Simulation summary

SevenNet-l3i5 (machine-learned potential) run on RbPtF6 (R-3m) finished: formation energy = -1.81 eV/atom